Computed values

r2SCAN meta-GGA predicts that Li3Ca2USe6 [C2/m] has an energy above hull (E_hull) of 0.0 meV per atom, a cohesive energy of the solid of 4.19 eV atom⁻¹, a calculated density of 4.76 g/cm^3 and a ΔHf (incl. SOC) of -1.741 eV atom⁻¹.
r2SCAN meta-GGA predicts that yttrium nickel antimonide (Y5Ni2Sb) [No. 140] has a formation energy from the elements of -0.56 eV atom⁻¹.
r2SCAN meta-GGA gives intermetallic HfIrAl [No. 62] a volume-normalized absorption cross section of a small nanosphere in water (400–700 nm) of 13 μm²/μm³ and a volume-normalized absorption cross section of a small nanosphere in water (700–1350 nm) of 5.1 μm²/μm³.
r2SCAN meta-GGA gives the 99Ru nuclear gamma resonance (NGR) spectrum of strontium zinc ruthenium oxide (Sr2ZnRuO6) [No. 14] a δIS (Ru, rel. to Ru metal) of 0.29 mm/s, an electric quadrupole interaction parameter eQV_zz for ruthenium of -0.09 mm/s, a Vzz at the Ru nucleus of -1.15 ×10²¹ V/m² and a quadrupole asymmetry parameter for ruthenium of 0.21.
r2SCAN meta-GGA predicts that Na14Ba14CaN6 [Fm-3m] has a shear modulus of 4.4 GPa, a Young's modulus of 11.1 GPa, a transverse contraction ratio of 0.26, a calculated density of 2.71 g/cm^3, a bulk modulus (K) of 7.5 GPa and an elastic anisotropy index Aᵁ of 0.23.
r²SCAN+rVV10 shifted to the HSE06 gap gives C3H9AlCl3P [No. 11] a refractive index at 589 nm at 11° to the c axis of 1.66, an index of refraction at 589 nm along a principal axis tilted 12° from a of 1.67 and a refractive index nb at 589 nm of 1.67.
r2SCAN meta-GGA predicts that holmium nickel silicide (Ho3Ni6Si2) [No. 229] has a shear modulus of 76.7 GPa, a Young's modulus of 193 GPa, a transverse contraction ratio of 0.26, a calculated density of 9.19 g/cm^3, a bulk modulus (K) of 133 GPa and an elastic anisotropy index Aᵁ of 0.22.
r2SCAN meta-GGA predicts that MnCo3H4 [Pm-3m] has a reflectivity at 450 nm of 57 %, a reflectivity at 550 nm of 59 %, a reflectivity at 633 nm of 60 % and a reflectivity at 650 nm of 58 %.